Computed values

MgLa$_{2}$Pd$_{2}$ (P4/mbm), neutral lanthanum-site vacancy, 30-atom simulation cell, with respect to the elemental phases; SG4 (remark: doubtful: it includes the strain energy of another functional's geometry); formation enthalpy 3.55 eV
Y$_{3}$AgAl$_{3}$Ge$_{2}$ (P31m), neutral yttrium-site vacancy, 27-atom simulation cell, with respect to the elemental phases; optPBE-vdW (remark: doubtful: it includes the strain energy of another functional's geometry); formation enthalpy 2.29 eV
Hf3GeO8 (P2/m), neutral O vacancy (site 4 of 4), 24-atom cell, from the pure elements; MACE-MPA-0+D3(BJ) (machine-learned potential); formation enthalpy 6.19 eV
SnPt$_{3}$S$_{4}$Se$_{4}$ (P3m1), neutral selenium-site vacancy (site 2 of 4), 36-atom simulation cell, with respect to the elemental phases; MACE-MPA-0+D3(BJ) (machine-learned potential); formation enthalpy 2.04 eV
Pt$_{2}$Ni$_{3}$Sn$_{4}$ (P3m1), neutral antisite nickel on the platinum sublattice (8-fold site), 36-atom simulation cell, with respect to the elemental phases; PET-OMat-S (machine-learned potential); formation enthalpy 0.94 eV
Ti$_{6}$CuZn (P4/mmm), neutral titanium-site vacancy (next to 2 Cu, 8 Ti and 2 Zn), 32-atom simulation cell, with respect to the elemental phases; r²SCAN; formation enthalpy 1.81 eV
Ga4Al3P3As4 (R3m), neutral As vacancy (site 3 of 4), 42-atom cell, from the pure elements; r²SCAN; formation enthalpy 4.26 eV
Sn$_{6}$GeO$_{8}$ (P6$_{3}$mc), neutral oxygen-site vacancy (site 3 of 4), 30-atom simulation cell, with respect to the elemental phases; r²SCAN; formation enthalpy 3.93 eV